Simulation summary

| Crystal | Space group | Functional | Result |
|---|---|---|---|
| Ca2 P1 Rb2 Sb1 | P4mm | r2SCAN+rVV10 | heat of formation -1.0 eV per atom |
| cesium rubidium magnesium iodide CsRbMgI4 | P21/m | r2SCAN+rVV10 | volume 45 Å³ per atom |
| CoPuO4(OH)2 | P-1 | r2SCAN+U shifted to the HSE06 gap | static refractive index n(0) 2.34; high-frequency dielectric constant 5.48; refractive index at a wavelength of 589 nm 2.54; birefringence Δn at long wavelengths 0.416; Δn at 589 nm 0.461; reciprocal dispersive power 6.6 |
| rubidium magnesium mercury fluoride Rb2MgHg3F12 | R-3m | r²SCAN | heat of formation -2.1 eV per atom |
| Hf-Ti-Rh compound HfTiRh | P4/nmm | r²SCAN | real permittivity ε′ at 633 nm 0.38; dielectric loss factor ε″ at 633 nm wavelength 31 |
| lanthanum aluminum fluoride LaAlF6 | R-3m | HSE | computed direct gap Eg^dir 8.75 eV; computed energy gap including spin-orbit interaction 8.65 eV |
| tantalum(IV) selenide | P-6m2 | r2SCAN+rVV10 | average Bader volume of Ta 13.9 Å^3; average Bader volume of Se 26.5 Å^3 |
| CuMnSn2Se5 | Cmc21 | r²SCAN | electronic density of states at the Fermi level N(EF) 0.43 per eV per atom |
| copper iron chloride CuFeCl4 | P-42c | r2SCAN+U+rVV10 | electron effective mass mn* (density of states) 5.8 m_e; effective conduction band density of states (300 K) 3.5e+20 cm⁻³; ΔE to next CB (same spin) 0.00 eV; hole effective mass 20 m_e; density-of-states mass md* for holes 11 m_e; effective density of states in the valence band at 300 K 9.3e+20 cm⁻³ |
| titanium tin oxide TiSn2O4 | P42/mbc | r²SCAN | Ti-site Vzz 1.87 ×10²¹ V/m²; electric field gradient asymmetry η at the titanium nucleus 0.42; Ti quadrupolar coupling constant CQ (absolute value) 11.2 MHz; highest-frequency Ti NQR line 2.35 MHz; Sn-site Vzz -23.3 ×10²¹ V/m²; electric field gradient asymmetry η at the tin nucleus 0.37 |
| thulium manganese germanide TmMnGe | P-62m | r²SCAN | real permittivity ε′ at 633 nm 8.8; dielectric loss factor ε″ at 633 nm wavelength 18 |
| sodium vanadium bromide NaV2Br6 | C2/m | r2SCAN+U+rVV10 | magnetic polarization J 0.24 T; Fermi-level spin polarization 100 % |